According to hybrid DFT (HSE06), the (110) surface of RhPt2Al3 [P4/mmm] (10.3 Å film) has an average DOS within approximately ±0.2 eV of the Fermi level of 0.241 states/eV per atom. At the DFT-PBEsol level, the (110) surface of Cr₃Ru [P4/mmm] (6.0 Å film) (remark: doubtful) shows an average DOS within approximately ±0.2 eV of the Fermi level of 1.203 states/eV per atom, a near-EF spin polarization of 17.74 % and a maximum site-projected spin moment of 1.160 μB. According to rVV10, a sheet of OsO2Cl2 [I4/mmm] (2 layers) (remark: doubtful) has an average DOS within approximately ±0.2 eV of the Fermi level of 0.960 states/eV per atom. According to TASK, the (100) surface of HfIr8 [I4/mmm] (8.2 Å film) has an average DOS within approximately ±0.2 eV of the Fermi level of 1.204 states/eV per atom. At the DFT (r2SCAN) level, the (100) surface of Mg2Ir2Al [Immm] (5.8 Å film) shows an average DOS within approximately ±0.2 eV of the Fermi level of 0.791 states/eV per atom. At the SOGGA level, IrRhZn₄Si₂ [P6̄m2] shows an average DOS within approximately ±0.2 eV of the Fermi level of 0.180 states/eV per atom. At the DFT (LDA) level, Pu₂Pd₂In [P4/mbm] (remark: not the ground state) shows an average DOS within approximately ±0.2 eV of the Fermi level of 3.654 states/eV per atom, a near-EF spin polarization of 82.52 % and a maximum site-projected spin moment of 5.081 μB. At the hybrid DFT (HSE06) level, the (10-10) surface of LaRhGa [P-62m] (18.4 Å film) shows an average DOS within approximately ±0.2 eV of the Fermi level of 0.610 states/eV per atom.